First-principles data

AM05 run on NiPt3Mn4 (space group P4/mmm) finished: density of electronic states g(E) within roughly 0.2 eV on either side of the Fermi level = 0.490 states/eV per atom, spin polarisation near the Fermi level = -27.76 %, maximum local spin moment = 3.828 μ_B
r2SCAN run on Zr2HfN (space group C2), uniaxial strain ε = -1% along [100] finished: density of electronic states g(E) within roughly 0.2 eV on either side of the Fermi level = 0.442 states/eV per atom, strain energy = 0.980 meV per atom, uniaxial stress (+ tensile, − compressive) = -1.758 GPa
HISS run on Os3As2 (space group P-3m1), shear strain of +3% between the [0001] and [11-20] directions finished: density of electronic states g(E) within roughly 0.2 eV on either side of the Fermi level = 0.389 states/eV per atom, strain energy = 5.082 meV per atom, shearing stress = 4.029 GPa
PBEsol run on HfSc2In (space group P4/mmm) finished: density of electronic states g(E) within roughly 0.2 eV on either side of the Fermi level = 0.942 states/eV per atom, average Fermi velocity = 3.206 10⁵ m/s, modulus of rigidity (Hill average) = 47.11 GPa, E_Hill = 118.2 GPa, c11 = 142.0 GPa, c12 = 29.41 GPa
optB86b-vdW run on MAX-phase AlTi2N finished: density of electronic states g(E) within roughly 0.2 eV on either side of the Fermi level = 0.472 states/eV per atom
LAK run on TaCr2Mn (space group F-43m) finished: density of electronic states g(E) within roughly 0.2 eV on either side of the Fermi level = 0.413 states/eV per atom, average Fermi velocity = 2.677 10⁵ m/s
PBEsol run on Ni3PdSi4 (space group Amm2), ε_biax = -1% in the (100) plane finished: density of electronic states g(E) within roughly 0.2 eV on either side of the Fermi level = 0.269 states/eV per atom, strain energy = 1.781 meV per atom, average in-plane stress (tensile positive) = -2.330 GPa
r²SCAN+SOC run on Ru2LaGeAs (space group I4mm) finished: density of electronic states g(E) within roughly 0.2 eV on either side of the Fermi level = 0.427 states/eV per atom
HSE06 run on AgCuAl4 (space group P3m1) (remark: doubtful) finished: density of electronic states g(E) within roughly 0.2 eV on either side of the Fermi level = 0.241 states/eV per atom
HSE03 run on CsRbO6 (space group Cmmm) finished: density of electronic states g(E) within roughly 0.2 eV on either side of the Fermi level = 0.985 states/eV per atom
PBEsol run on ZnCo2Nb (space group Fm-3m) finished: density of electronic states g(E) within roughly 0.2 eV on either side of the Fermi level = 0.660 states/eV per atom, average Fermi velocity = 2.301 10⁵ m/s, spin polarisation near the Fermi level = 55.65 %, maximum local spin moment = 0.538 μ_B
vdW-DF3-opt1 run on Cu2MoWTa4 (space group Amm2) finished: density of electronic states g(E) within roughly 0.2 eV on either side of the Fermi level = 0.763 states/eV per atom